DFT results

According to r²SCAN, the Sc-Pd-Sn compound ScPd6Sn (P4/mmm) has a total DOS at the Fermi energy calculated with SOC of 0.31 per eV per atom. According to r²SCAN, the Rh-Ir-Ga-Al compound RhIrGaAl (P4mm) has a total DOS at the Fermi energy calculated with SOC of 0.31 per eV per atom. According to r²SCAN, the Ni-Pd-Pt compound Ni6PdPt (P4/mmm) has a total DOS at the Fermi energy calculated with SOC of 1.26 per eV per atom. At the r2SCAN+rVV10 level, the barium copper silver antimonide BaCuAgSb2 (P4/nmm) shows a total DOS at the Fermi energy calculated with SOC of 0.34 per eV per atom.